{"compound": "O vacancy with 2 added F atoms near the amorphous HfO2/amorphous InGaZnO4 interface", "system": "2.0 angstroms inside the InGaZnO4 (amorphous) from interface 2", "method": "HISS", "remark": "one site in one model; a metastable level in HSE06; the defect moves or rebonds away from this site; involves a charge at which the stack's own anions bond to each other; the same calculation in HSE06 missed its lab check", "transition level above valence band of amorphous InGaZnO4 (+2/+1) [eV]": 2.43}